Crystal, Space group, Case, Method, Result
BAs, P6_3mc, carriers: holes, "PBEsol, with HSE06's band energies", "relative contribution of acoustic modes to the resistivity of holes, to the nearest 5% 40 %; hole density-of-states effective mass (HSE06 bands) 0.37 mₑ"
WMoSe4, P-6m2, carriers: holes, "PBEsol, with HSE06's band energies", "relative contribution of acoustic modes to the resistivity of holes, to the nearest 5% 10 %; hole density-of-states effective mass (HSE06 bands) 0.83 mₑ"
BN, P-6m2, carriers: holes, "PBEsol, with HSE06's band energies", "relative contribution of acoustic modes to the resistivity of holes, to the nearest 5% 10 %; hole density-of-states effective mass (HSE06 bands) 6.02 mₑ"
CdI2-type HfSe2, -, carriers: holes, "PBEsol, with HSE06's band energies", "relative contribution of acoustic modes to the resistivity of holes, to the nearest 5% 0.00 %; hole density-of-states effective mass (HSE06 bands) 0.48 mₑ"
rock-salt GaN, Fm-3m, -, "PBEsol, with HSE06's band energies", "relative contribution of acoustic modes to the resistivity of holes, to the nearest 5% 35 %; momentum relaxation time τm for holes 32 fs; hole mobility along the highest-mobility axis (full matrix elements) 92 cm²/Vs; abs(S) at nh = 10¹⁸ cm⁻³ (same model) 650 μV K⁻¹; hole density-of-states effective mass (HSE06 bands) 5.40 mₑ; hole weighted mobility μw 1200 cm²/Vs"
ordered BeTe0.8S0.2, Cc, -, "PBEsol, with HSE06's band energies", "relative contribution of acoustic modes to the resistivity of holes, to the nearest 5% 10 %; momentum relaxation time τm for holes 150 fs; hole mobility along the highest-mobility axis (full matrix elements) 770 cm²/Vs; abs(S) at nh = 10¹⁸ cm⁻³ (same model) 350 μV K⁻¹; hole density-of-states effective mass (HSE06 bands) 0.48 mₑ; μ(m*_DOS/m0)^(3/2) for holes 170 cm²/Vs"